First-principles data

crystal  space group  theory  remark  highest zone-center phonon frequency [cm⁻¹]
TaW5  Cmmm  hybrid DFT (HSE06)  without LO-TO splitting  230